Simulation summary

In experiments on TaSbO4 (phase not stated), the band gap is 3.7 eV (powder). According to HSE, orthorhombic TaSbO4 (#52) has a calculated band gap of 4.2 eV.
At the GGA-PBEsol level, triclinic CrZr7(P2O7)8 (#2) shows a volume per atom of 15 Å³ per atom.
At the the study of doping limits (r2SCAN+rVV10, against HSE06's band edges) level, monoclinic N2O4 (dinitrogen tetraoxide) (#14) shows an n-type dopability limit below the conduction-band minimum (CBM) of 0.23 eV, a p-type pinning level E_pin − E_VBM of -0.15 eV and a lower of the n-type and p-type doping limits of -0.15 eV.
At the r²SCAN level, a dilute In solute in Hf5N2 (C2/c) shows an In solution energy E_sol of 1.32 eV, a ΔH_sol(In) at saturation of 1.93 eV and a volume change per In solute atom of 0.6 Å^3.
According to derived from HSE06, and from the study of doping limits (r2SCAN+rVV10, against HSE06's band edges), Zn4Se3S (R3m) has an energy difference between the n-type and p-type doping limits of 3.05 eV.
At the r²SCAN level, tetragonal strontium calcium gold oxide (Sr4CaAu2O8) (#139) shows a D_calc of 6.90 g/cm³, an energy relative to the most stable decomposition products of 43 meV atom⁻¹ and an atomization energy per atom of 4.75 eV per atom.
At the r2SCAN+U level, orthorhombic MnSO4 (manganous sulfate) (#63) shows a modulus of rigidity of 37 GPa and a Young modulus of 94 GPa.
At the r²SCAN level, tetragonal barium silver mercury oxide (BaAg2Hg2O4) (#125) shows a modulus of rigidity of 20 GPa and a Young modulus of 54 GPa.